DFT results

Formula & Symmetry & Theory & net magnetic moment μ [μB per atom] \\
\hline
monoclinic Li2RbBr3 & Cc & r²SCAN+rVV10 & 0.00 \\
monoclinic SbBO$_2$F$_2$ & No. 9 & r²SCAN+D4 & 0.00 \\
BaHgO2 & P-31m & HSEsol & 0.00 \\
tetragonal Sc-Co-Al compound Sc$_3$Co$_4$Al & No. 139 & DFT (r2SCAN) & 0.00 \\
PaSiN3 & Pnma & DFT (r2SCAN) & 0.00 \\
CeGdAu & Pnma & DFT (r2SCAN) & 0.00 \\
tetragonal La$_2$Ni$_5$C$_3$ (lanthanum nickel carbide) & No. 127 & r²SCAN+rVV10 & 0.00 \\
cubic magnesium tungstate (MgWO$_4$) & No. 216 & hybrid DFT (HSE06) & 0.00 \\
tetragonal RbNaS (rubidium sodium sulfide) & No. 129 & r²SCAN+rVV10 & 0.00 \\
monoclinic VTcBr$_2$Cl$_4$ & No. 5 & DFT (r2SCAN) & 0.00 \\
NaScMnH7 & P1 & DFT (PBE) & 0.00 \\
tetragonal LaRuGe$_3$ (lanthanum ruthenium germanide) & No. 107 & DFT (PBE) & 0.00 \\